Calculated properties

formula, space group, theory, density of states N(E) averaged over approximately EF ± 0.4 eV [states/eV per atom]
WMoGeSi3, P4mm, LDA, 0.137